Simulation summary

PBEsol run on orthorhombic K4Cu4SeS3 (Imm2, #44) finished: longitudinal speed of sound in a polycrystal = 4.708 km/s, transverse speed of sound in a polycrystal = 2.735 km/s, elastic Debye temperature = 324.2 K
MACE-MPA-0 (machine-learned potential) run on cubic SrCaAuBi (F-43m, #216) finished: longitudinal speed of sound in a polycrystal = 2.765 km/s, transverse speed of sound in a polycrystal = 1.483 km/s, elastic Debye temperature = 158.8 K
r2SCAN run on triclinic W2Al2S5O3 (P1, #1) finished: longitudinal speed of sound in a polycrystal = 5.442 km/s, transverse speed of sound in a polycrystal = 2.910 km/s, elastic Debye temperature = 385.7 K
PBEsol run on cubic Y6Al2N (Fm-3m, #225) finished: longitudinal speed of sound in a polycrystal = 5.220 km/s, transverse speed of sound in a polycrystal = 3.129 km/s, elastic Debye temperature = 358.7 K